{"compound": "WMo₃Se₄S₄", "space_group": "Cm", "method": "HISS+SOC", "remark": "doubtful: it includes the strain energy of another functional's geometry", "energy of mixing from Mo3WS8 and Mo3WSe8 in the Imm2 structure [meV/atom]": -0.863}